Calculated properties

Within r²SCAN, Si segregated at the Σ5 (310)[001] symmetric tilt grain boundary in bcc Mo (solute coverage of one atom per 0.78 nm²) (remark: not checked against measurements) is found to have a free-surface segregation energy from a substitutional site in bulk Mo (negative if bound) (solute left where the cleavage finds it) of -1.59 eV.
Within r²SCAN, S at the coincidence interface of Mo(110) with Ti-terminated TiN(111) (one solute atom per 0.98 nm², matched at 14:13 surface cells, rotated by 0.8°, TiN strained by 0.2% and -2.7%) (remark: not checked against measurements; an idealized interface, with no sites tried inside the TiN) is found to have a free-surface segregation energy from a substitutional site in bulk Mo (negative if bound) (solute on the Mo fracture surface) of -4.69 eV.
Nb segregated to the coincidence interface between Mo(110) and body-centered cubic Ta(110) (area per solute 0.63 nm², surface cell ratio 9:8, relative rotation 19.5°, residual Ta strain 1.1% / 1.1%) was studied in r²SCAN (remark: not checked against measurements; an idealized interface, with no sites tried inside the Ta; an atom of the conductor has entered the other material), where its free-surface segregation energy from a substitutional site in bulk Mo (negative if bound) (solute on the Mo fracture surface) equals -0.20 eV.
Within r²SCAN, W at the coincidence interface of Mo(110) with N-terminated WC-type TaN(0001) (one solute atom per 1.05 nm², matched at 15:14 surface cells, rotated by 0.4°, TaN strained by 1.4% and -0.7%) (remark: not checked against measurements; an idealized interface, with no sites tried inside the TaN; may not be fully relaxed; the fracture surfaces are metastable) is found to have a free-surface segregation energy from a substitutional site in bulk Mo (negative if bound) (solute on the TaN fracture surface) of -0.57 eV.
Within r²SCAN, Cu at the Mo/β-Si$_{3}$N$_{4}$ coincidence phase boundary, (110) plane of Mo against (0001) plane of β-Si$_{3}$N$_{4}$ (A = 1.05 nm² per solute, coincidence lattice of 15:2 surface meshes, azimuthal rotation 19.5°, Si$_{3}$N$_{4}$ strained by 3.6% and 1.5%) (remark: not checked against measurements; an idealized interface, with no sites tried inside the Si3N4; the fracture surfaces are metastable; may not be fully relaxed) is found to have a free-surface segregation energy from a substitutional site in bulk Mo (negative if bound) (solute on the Mo fracture surface) of -0.87 eV.